Zn2SnGeO6 (space group R3), biaxially strained by +1% in the (0001) plane | PBE | total energy per atom referenced to zero strain: 2.367 meV/atom | average of the two in-plane principal stresses (tension taken as positive): 3.582 GPa
anti-Ruddlesden-Popper Sr4P2O (space group I4/mmm), biaxially strained by +3% in the (001) plane | PET-OMAD-S (machine-learned potential) | total energy per atom referenced to zero strain: 16.31 meV/atom | average of the two in-plane principal stresses (tension taken as positive): 3.191 GPa
Cs4V2S5 (space group Cm), biaxially strained by -0.8% in the (010) plane | PET-OMat-S (machine-learned potential) | total energy per atom referenced to zero strain: 0.392 meV/atom | average of the two in-plane principal stresses (tension taken as positive): -0.172 GPa
InAg7O4 (space group C2/m), (001) biaxial strain, ε∥ = +2.25%, ε⊥ = 0 | PBEsol | total energy per atom referenced to zero strain: 7.192 meV/atom | average of the two in-plane principal stresses (tension taken as positive): 2.988 GPa
WTi2 (space group I4/mmm), (001) biaxial strain, ε∥ = +1.5%, ε⊥ = 0 | EAM (force field) | total energy per atom referenced to zero strain: 9.672 meV/atom | average of the two in-plane principal stresses (tension taken as positive): 5.912 GPa
Zn2GaAl3O8 (space group Cm), +1.5% biaxial strain in the (001) plane, other dimensions held | MACE-MPA-0+D3(BJ) (machine-learned potential) | total energy per atom referenced to zero strain: 5.766 meV/atom | average of the two in-plane principal stresses (tension taken as positive): 5.838 GPa
GaAl3As4 (space group Cm), +3% shear strain between [001] and [010] | GFN1-xTB (tight binding) | total energy per atom referenced to zero strain: 1.752 meV/atom | shear stress τ: 0.840 GPa
AlGa3P4 (space group P-43m), biaxially strained by -3% in the (001) plane | PET-OMAD-S (machine-learned potential) | total energy per atom referenced to zero strain: 14.36 meV/atom | average of the two in-plane principal stresses (tension taken as positive): -3.934 GPa
Ta2WMo2 (space group C2/m), +0.5% biaxial strain in the (001) plane | PET-MAD-S 1.6 (machine-learned potential) | total energy per atom referenced to zero strain: 0.757 meV/atom | average of the two in-plane principal stresses (tension taken as positive): 1.447 GPa
Cd2Zn2S3Se (space group P3m1), biaxially strained by +3% in the (0001) plane | PET-OMAD-S (machine-learned potential) | total energy per atom referenced to zero strain: 13.53 meV/atom | average of the two in-plane principal stresses (tension taken as positive): 3.077 GPa
MnCoP (space group Pnma), biaxially strained by -2.25% in the (001) plane | PBE (remark: doubtful) | total energy per atom referenced to zero strain: 13.33 meV/atom
TiSn3S4Se4 (space group P3m1), +1.5% biaxial strain in the (0001) plane, other dimensions held | PBE+D3(BJ) | total energy per atom referenced to zero strain: 4.413 meV/atom | average of the two in-plane principal stresses (tension taken as positive): 2.059 GPa
VTaO4 (space group Cmmm), +1.2% axial strain in the [001] direction | PET-OMat-S (machine-learned potential) | total energy per atom referenced to zero strain: 1.717 meV/atom | σ (uniaxial, tension positive): 3.797 GPa
V6GaGe (space group Pm-3), (001) biaxial strain, ε∥ = +2%, ε⊥ = 0 | MACE-MPA-0 (machine-learned potential) | total energy per atom referenced to zero strain: 8.657 meV/atom | average of the two in-plane principal stresses (tension taken as positive): 5.174 GPa
Co5Cu (space group P-3m1), biaxially strained by -1.6% in the (0001) plane | MACE-MPA-0 (machine-learned potential) | total energy per atom referenced to zero strain: 8.008 meV/atom | average of the two in-plane principal stresses (tension taken as positive): -7.590 GPa
InGaN2 (space group P3m1), biaxially strained by +0.5% in the (10-10) plane | PET-MAD-S 1.6 (machine-learned potential) | total energy per atom referenced to zero strain: 0.689 meV/atom | average of the two in-plane principal stresses (tension taken as positive): 1.554 GPa